Calculated properties

According to HSE06//r²SCAN+rVV10, the removal of one surface atom as GeBr(g) on initially bare Si0.5Ge0.5(100), with buckled dimers (p(2×2)), after adsorbing 9.8 Br per nm² (surface unit cell of 1.23 nm²) (remark: not checked against measurements; a rebuilt layer, which a real surface needn't reach; an upper bound; one random arrangement of the alloy) has an energy required for removal at the least strongly held site found, any ligands being taken from the surface of 3.52 eV.
According to HSE06, O incorporated on the N sublattice (O_{N}) in h-BN (space group P6_3/mmc) (at the measured lattice, charge 0, spin 1/2, about Cs symmetry, nucleus: N with 3 B at 1.44 Å, 3.16 Å from the atom with the most spin) has a ¹⁴N isotropic hyperfine coupling constant of 10.7 MHz, a ¹⁴N dipolar HFCC A_dip (A∥ = A_iso + 2A_dip) of 1.55 MHz, a C_Q(¹⁴N) of -0.21 MHz, an EFG asymmetry (V_xx − V_yy)/V_zz of 0.08, a ∫(ρ↑ − ρ↓) dV over the atom's Voronoi cell of 0.043 electrons and a net s-electron spin within the atom's projector augmented-wave sphere of 0.004 electrons.
At the BEEF-vdW on rescaled rev-vdW-DF2 geometries level, substitutional I at the Co site 3.8 Å below the Si-terminated CoSi2(111) surface (remark: the same calculation in rev-vdW-DF2 missed its lab check on pure metals; the thin clean slab is slightly more stable with its upper planes slid) shows a formation energy of substitutional I on the Co site, with μ_I from gas-phase HI − ½ H2 and μ_Co from ferromagnetic bulk Co of 4.87 eV.
At the rev-vdW-DF2 level, a substitutional oxygen pair on neighboring S sites in opposite sublayers of substrate-free monolayer MoS2 (2H phase) (remark: not checked against measurements) shows an association energy (neutral defects, isolated defects minus complex) of 0.13 eV.
At the LAK with a full core hole on r²SCAN geometries level, an O atom (neighbours In at 2.12 Å (which has 5 O), In at 2.14 Å (5 O), In at 2.20 Å (5 O), Zn at 2.32 Å (5 O)) in amorphous In-Ga-Zn-O (In:Ga:Zn = 10:1:1) (quenched sample no. 1, free of defects, convolved with a 1 eV broadening function, energies calibrated on the observed peak of ZnO) (remark: such values missed their lab check; a learned potential made the glass) shows an O K-edge XANES onset energy at σ = 0.25 Mb of 531.52 eV, a center of mass of the O K-edge XAS spectrum between 528 and 548 eV of 538.01 eV, an energy of the 1st of 2 peaks in the oxygen K-edge X-ray absorption spectrum of 533.4 eV and an O K-edge NEXAFS peak energy (2nd peak out of 2) of 536.9 eV.
According to r²SCAN+rVV10 on r²SCAN geometries, the recoil ejection of OH from the surface of hydroxylated α-Al2O3(0001), with 15.3 bridging OH per nm² (OH with 2 O-Al bonds to the surface given a translational kick straight out along the normal, its O starting 0.86 Å under the highest atom, in a 1.37 nm² cell at 0 K) (remark: not checked against measurements) has an unrelaxed removal energy of neutral OH (all atoms fixed) of 6.88 eV.
According to RPBE on rescaled r²SCAN geometries, an excess nitrogen atom in a-MoN (not ZPE-corrected, mean across cells) (remark: not checked against measurements; the glass itself settled at a saddle, which makes this unsure; one hop may have a higher saddle; the chain of hops may not join up in DFT; leaves out a cell with no converged saddle; exchange with the host's own atoms wasn't searched, and may be easier; for H in metallic glasses such barriers are mostly above the measured ones; a learned potential made the glass) has an E_a for permeation from N2(g) per atom of 2.19 eV.
At the rev-vdW-DF2//r²SCAN+rVV10 level, the reaction [C11H19O2]* + MoCl5 → Cl* + [C11H19O2]MoCl4 at a full inhibitor layer of 2,2,6,6-tetramethyl-3,5-heptanedione (enol) (bound by Hthd + NH2* → C11H19O2* + NH3; 1.7 per nm²), less one molecule per cell, on amorphous Si3N4 with surface densities of 4.3 NH2 and 4.3 NH per nm² (1.16 nm² surface unit cell) (remark: not checked against measurements; a higher saddle may lie on the way; from a constrained structure, not a true saddle; its edge-sharing tetrahedra may be unusually reactive; one patch of a glass that a learned potential made; the reference layer relaxed to a lower form; the slab has a lower form) shows a transition-state level, with the zero of energy at the separated reactants of 2.43 eV.
At the ωB97X-D3(BJ) level, gaseous Te(tBu) (name: (tert-butyl)tellurium) shows a charge on the Te atom from Hirshfeld population analysis (HPA) of 0.01 e, a Hirshfeld charge of the tBu ligand of -0.01 e, a Hirshfeld ρ_s(Te) of 0.94 and a Hirshfeld spin population on the tert-butyl ligand of 0.06.
According to HSE06 on r²SCAN+rVV10 geometries, a free-standing (001) film of 4 cation layers cut from tetragonal (P42/nmc) HfO2 (indexed on a 3.6 × 3.6 × 5.2 Å cell, with 2 H2O taken up on each face per 25 Å² cell) (remark: not checked against measurements; the film left that phase as it relaxed, and what it became depends on the search; sensitive to the arrangement of H; the k-mesh can miss a band edge) has an E_vac − E_VBM averaged over both surfaces of 7.09 eV, an E_ea averaged over the two sides of 0.82 eV and a calculated bandgap (counting any surface states) of 6.3 eV.
At the optB88-vdW//rev-vdW-DF2 level, the H-transfer step from adsorbed CH3C(C)C(CH)CH3 to the Ru(0001) surface, CH3C(C)C(CH)CH3* → CH3C(C)C(C)CH3* + H* (remark: not checked against measurements) shows a reaction energy for separately adsorbed reactants and products of -0.24 eV.
According to HSE06, a near-interface Si dangling-bond defect backed by one N and two C at nitrided SiO2 on 4H-SiC(11-20) (0.6 Å into the 4H-SiC from interface 2, total charge 0, reaction: Si• + NH3 → Si-NH2 + H) (remark: one path at one site in one model; the bonds that change differ from those named; an end point may not be fully relaxed; not checked against measurements) has an energy of the initial state with respect to the neutral dangling bond plus free NH3 of -0.42 eV, a TS energy referenced to the separated reactants, neutral dangling bond and gas-phase NH3 of 1.36 eV and an E_FS relative to neutral DB + NH3(g) of 0.82 eV.
According to r²SCAN + a wind-force scattering model, the jump of one host Al atom into a neighboring Al vacancy in AuAl (space group P21/m) (2.99 Å jump with fractional vector 0.16, -0.5, 0.36, from the 2e Al site whose nearest neighbor is Au at 2.61 Å to an equivalent one, cell with β = 92°) (remark: this method missed its lab check) has a K (= Z*_w·ρ, j ∥ jump direction, negative along the electron flow) of -68 μΩ-cm.
At the r²SCAN on HSE06 geometries level, the vacancy–H complex (V_{Zn}–H_{i}) in GaInO4Zn (space group P2/m) (Ga and Zn ordered in rows, charge 0, spin 1/2, about C1 symmetry, nucleus: Ga with 5 O at 1.87 to 2.11 Å, 1.89 Å from the atom with the most spin) (remark: this charge is never the stable one; the isotropic part lacks core polarization; in a test radical the isotropic part was over 25% off the all-electron value) shows a gallium-69 contact hyperfine constant of -92.4 MHz and a b(⁶⁹Ga) (axial hf term, A∥ = a + 2b) of -1.08 MHz.
According to r²SCAN+rVV10, the polar Pca2₁ phase of HfO2 with 6.25 cat.% Sn (zero pressure, one Hf30Sn2O64 SQS) has a mean Born effective charge on Sn atoms of 4.55 e, a mean Born effective charge on Hf atoms of 5.19 e and a mean Born effective charge on O atoms of -2.58 e.
At the ωB97X-D3(BJ) level, gaseous Sn(CH2SiMe3)Cl3⁺ (doublet, cation of: trichloro(trimethylsilylmethyl)tin) (remark: the ion is at best metastable) shows a charge on the Sn atom from Hirshfeld population analysis (HPA) of 0.59 e, a Hirshfeld charge on the trimethylsilylmethyl ligand of 0.76 e, a min. signed Hirshfeld charge on one Cl atom of -0.12 e, a highest net charge on an individual chlorine atom from Hirshfeld population analysis of -0.10 e, a Hirshfeld ρ_s(Sn) of 0.02 and a Hirshfeld spin population on the trimethylsilylmethyl ligand of 0.96.
At the r²SCAN ΔSCF on HSE06 geometries level, a Hf atom (bonded to 6 O at 1.98 to 2.22 Å; 5.5 Å into the amorphous HfO2 from the interface) in a stack of amorphous HfO2 on an amorphous In3GaZn2O8 substrate (remark: atoms' shifts narrowly missed their lab check; one small model of the interface; the frozen core made Hf's shifts 21% too large in test molecules) shows a Hf 4f XPS peak shift towards higher binding energy from the average position inside the amorphous HfO2 of 0.01 eV.
According to r2SCAN, the 180° polarization domain wall on (31-40) in wurtzite-structure MgSe (kinked IDB*, kink spacing 3½ cells, migrating by kink motion) (remark: not checked against measurements) has a domain wall energy density of 84 mJ/m², a DW migration barrier (whole wall, one step) of 46.2 mJ/m² and a polarization difference across the domain wall of 100.4 μC/cm².
According to r²SCAN ΔSCF on r²SCAN+rVV10 geometries, a Br atom (bonded to B, and to Cu of the surface; one of 3 alike) of intact adsorbed BBr3 on adsorbate-free Cu(111) (adsorbed at a surface density of 1.14 × 10¹⁴ per cm²) (remark: its lab check passed, but had no case like this; at best metastable, as a reacted form is lower) has an E_B(Br 3d5/2) (E_F = 0, calibrated to one experimental line) of 69.34 eV.
At the PBEsol (partly with r²SCAN force constants) + T-matrix and Boltzmann transport level, Hf on Al's site in wurtzite AlN (space group P63mc) (charge +1, no free-carrier scattering, averaged over directions) (remark: the same calculation in r2SCAN missed its lab check on dopants that give free carriers; the defect's scattering is probably a little low) shows a defect concentration for a 10% reduction in lattice thermal conductivity at room temperature of 1.5e+18 per cm³ and a defect concentration for a 50% reduction in lattice thermal conductivity at room temperature of 3.8e+19 per cm³.
At the r2SCAN level, an extra Al atom in phosphosilicate glass with one P to eight Si (mean over cells' lowest sites) (remark: not checked against measurements; the glass is a bond-switching model) shows a (3+/1+) CTL above the VBM of 0.83 eV.
At the transition-state theory on RPBE//r²SCAN+rVV10 level, the reaction Si-H* + SiH3(NSi2H6) → Si-SiH3* + disilazane (ligand exchange on a hydrogen-ended surface) on dimerized silicon (100)-(2×1) with one Si–H bond per dimer atom (1.18 nm² surface cell) (remark: not checked against measurements) shows a log_10 r for barrier crossing from the gas phase (r in s⁻¹ per unoccupied site, p = 1 Torr, T = 100 °C) of -29.0, a log_10 r for barrier crossing from the gas phase (r in s⁻¹ per unoccupied site, p = 1 Torr, T = 200 °C) of -22.9, a log_10 r for barrier crossing from the gas phase (r in s⁻¹ per unoccupied site, p = 1 Torr, T = 300 °C) of -18.9 and a log_10 r for barrier crossing from the gas phase (r in s⁻¹ per unoccupied site, p = 1 Torr, T = 400 °C) of -16.0.
According to transition-state theory on HSE06-D3(BJ)//r²SCAN+rVV10, (diethylamino)trimethylsilane adsorbed on amorphous SiO2 film surface with an areal OH density of 4.1/nm² (in-plane cell area 1.45 nm², pressure of the gas 10 Pa) (remark: not checked against measurements; one patch of a glass that a learned potential made; the slab has a lower form) has a lg θ_eq for molecular adsorption at 250 °C, with no reactions considered of -4.6.
According to ωB97M-V/SMD//B3LYP-D4 with 12 explicit outer waters, aqueous [Zn(C5H5N)(H2O)5]²⁺ (octahedral, singlet, ligand bound by 1 ring N; ligand, in any protonation state: pyridine) has a net IAO charge on the outer-sphere waters of 0.43 e.
At the ωB97M-V/SMD//B3LYP-D4 level, the aqueous Si-N bond-breaking etch reaction between two HF molecules and the Si(NH2)2(OH)-NHSiH3 cluster model of SiN_x (3 extra explicit H2O, [preassociated etchant] = 1 M, associative mechanism) (remark: this method missed its lab check; in ωB97M-V/SMD it lies below a neighboring minimum, so is no barrier from that side) shows a G(TS4) − G(separated reactants) for H transfer at 25 °C of -68.5 kJ mol⁻¹.
At the RPBE on r²SCAN geometries level, an added Al atom in a-W2N (geometry-optimized from the largest cavities, site average) (remark: not checked against measurements; a learned potential made the glass; the glass settled further at some sites) shows a solution energy relative to bulk Al of 0.09 eV.
According to PBE0-D3(BJ)//ωB97X-D3(BJ), gaseous Fe(CO)3(CNMe) (name: tricarbonyl(methyl isocyanide)iron) (remark: not checked against measurements; a ground state's spin is unsure) has a VIE of 7.03 eV, an adiabatic ionization energy (AIE) of 6.40 eV, a vertical electron affinity of 0.84 eV and an EA_ad of 1.63 eV.
At the PBEsol + Landauer transport level, the CsCl-type NiAl Σ5(210)[001] STGB decorated with F interstitials (2.73 at/nm² of solute) (remark: the same calculation in r2SCAN missed its lab check on pure metals' clean boundaries; the solute changed the boundary's structure; may not be converged) shows an excess specific resistance relative to the clean boundary of 0.363 fΩ m², a resistance-area product of 1.15 fΩ m², a R̄ of 54.0 % and a Landauer G/A of 0.4709 ×10¹⁵ S/m².
At the HSE06 on r²SCAN geometries level, an O atom (neighbours Ga at 1.86 Å (which has 3 O), Ga at 2.08 Å (6 O), In at 2.16 Å (4 O), In at 2.32 Å (6 O); 3.22 Å from the defect) at an O vacancy holding one H (charge 0; as H on metal; the missing O was bonded to 1 In, 2 Ga and 1 Zn; nearest metals In at 1.8 Å, Ga at 2.0 Å, Zn at 2.2 Å, Ga at 2.5 Å and Ga at 3.5 Å) in amorphous In-Ga-Zn-O (In:Ga:Zn = 3:2:1) (remark: a learned potential made the glass; it may ionize in a larger cell; this form is never the stable one in HSE06) shows a s-channel spin population in the atom's projector augmented-wave sphere of 0.006 electrons and an on-site p spin magnetisation within the PAW radius of 0.050 electrons.
According to ωB97M(2)//PBE0-D3(BJ), the gas-phase reaction Ta(NEt2)5 + H2S → Ta(NEt2)4(SH) + HNEt2 (remark: not checked against measurements; the barrier from the reactants' complex may be much higher) has a one-step barrier height in enthalpy at 298 K with respect to the free reactants of 30.9 kJ mol⁻¹.
According to scalar-relativistic Hartree-Fock, an isolated pair of neutral Zn and Pb atoms (lowest electronic state found, spin-unrestricted) (remark: unlike r2SCAN's) has a N↑ − N↓ at 0.35 Å separation of 4.
At the harmonic transition-state theory on r²SCAN+rVV10//rev-vdW-DF2 level, the reaction Mo(N(CH3)2)2* → Mo(N(CH3)2)* + N(CH3)2* on Si-terminated tetragonal MoSi2(112) (remark: the same calculation in rev-vdW-DF2 missed its lab check on barriers; no saddle was found on the path) shows a log10(k_f/s⁻¹) at 200 °C of 2.9, a log10(k_f/s⁻¹) at 300 °C of 4.8, a log10(k_f/s⁻¹) at 400 °C of 6.2 and a log10 of the backward rate constant in site⁻¹ s⁻¹ at 300 °C and unit coverages of 6.0.